Within r²SCAN+rVV10, Ta₅Si₃As [P1̄] is found to have a formation energy of -0.50 eV per atom.
Within r²SCAN+rVV10, AgTl₃O₂F₄ [P2₁/m] is found to have a mean atomic volume of 15.2 Å^3/atom.